* clean W(110) surface, reaction Ru(EtCp)2 → C14H17Ru* + H* (by C-H scission; Ru(EtCp)2 = bis(ethylcyclopentadienyl)ruthenium) at a full inhibitor layer of pyridine (bound by pyridine → C5H4N* + ½ H2; 4.7 per nm²), less one molecule per cell,, 1.48 nm² surface unit cell: optB88-vdW//r²SCAN+rVV10 (remark: not checked against measurements; the inhibitors move aside, over an unknown barrier) transition-state energy (relative to the separated reactants) 0.29 eV, activation barrier (from the adsorbed state) 1.46 eV, shift of the transition-state energy by the inhibitor (inhibited less uninhibited surface, each at its best site) 3.41 eV, reaction energy (from the separated reactants to the adsorbed products) -0.45 eV
* α-cristobalite SiO2(101) with 4.9 single silanols per nm², etch step (*O)3SnF + HF(g) → (*O)2SnF2···*OH (HF adding across the Sn-O back bond; Sn in place of the reacting Si atom), 1.63 nm² cell: rev-vdW-DF2//r²SCAN+rVV10 (remark: r2SCAN+rVV10 missed its lab check on barriers) transition-state energy (relative to the separated reactants) -0.29 eV, reverse barrier 0.43 eV